According to DFT-PBEsol, layered hexagonal phase of GaN with a gadolinium cation fraction of 25%, constrained to stay flat (stress-free, one quasi-random Ga36Gd12N48 cell) (remark: not checked against measurements) has an energy relative to the wurtzite phase of 306.5 meV per formula unit.
At the transition-state theory on r²SCAN+rVV10 level, the reaction O-H* + Ti(NMe2)4 → O-Ti(NMe2)3* + HNMe2 (Ti(NMe2)4 = tetrakis(dimethylamido)titanium) at a full inhibitor layer of acetic acid (bound by AcOH + OH* → C2H3O2* + H2O; 3.4 per nm²), less one molecule per cell, on amorphous SiO2 with 4.1 OH per nm² (1.45 nm² cell, gas at 10 Pa) (remark: not checked against measurements; one patch of a glass that a learned potential made; the separated products may be too high; the slab has a lower form; with estimated vibrations) shows a Arrhenius activation energy of desorption of the gaseous product (250 °C) of 0.63 eV, a log10 of the prefactor of desorption of the gaseous product in s⁻¹ (250 °C) of 18.7 and a log10 of the rate constant of desorption of the gaseous product in s⁻¹ (250 °C) of 12.7.
At the DFT-r2SCAN level, an interstitial O atom in W (tungsten) in Pm-3n (most stable site, O next to 5 W) (remark: rough, from a coarse k-mesh) shows a relaxation volume of 6.8 Å³.
According to r²SCAN+rVV10, SF4 adsorbed on bare NiAl(110) (coverage 1.08 per nm², intact) (remark: at best metastable, as a reacted form is lower in r2SCAN+rVV10) has a deformation energy of the surface of 0.00 eV, a deformation energy of the adsorbate of 0.01 eV, an interaction energy of the deformed adsorbate and surface of -0.34 eV, a nonlocal dispersion term of the adsorption energy of -0.20 eV, a zero-point energy change on adsorption of 0.00 eV and a highest harmonic wavenumber of the adsorbate of 817 cm-1.